crystal; space group; system; theory; remark; result
Cs2GeCl5Br; I4mm; (100) face, 14.7 Å thick film; MS1; doubtful: it includes the strain energy of another functional's geometry; γ_surf 0.1 J m⁻²
MgMnCo3O8; C2; -; DFT (r2SCAN); -; "calculated widest gap in the density of states around EF 1.091 eV; calculated HOMO-LUMO energy gap ΔEHL 0.000 eV"
Y2GaSnGe; P2_1/m; -; hybrid DFT (HSE06); -; D(E) averaged from about 0.4 eV below to about 0.4 eV above EF 0.406 states/eV per atom
Ag2WSe4; I-42m; sheet, 1 layer; r²SCAN+rVV10; -; conduction band minimum below the vacuum level 4.0 eV
CaLaAgTe3; P2_1/m; (001) face, 9.5 Å thick film; DFT (LDA); -; valence band maximum below the vacuum level 5.2 eV
AgZn2GaSe4; Pm; Sn substituting for Ga, 1 in 4; DFT (LDA); doubtful: it includes the strain energy of another functional's geometry; energy of substitution 1.1 eV
V2Pt; Fmmm; (001) surface, 17.6 Å film; MGGAC; -; D(E) averaged from about 0.2 eV below to about 0.2 eV above EF 1.248 states/eV per atom
Zn6S5Se; C2; (100) face, 17.2 Å thick film; HSE12; -; calculated Eg 3.6 eV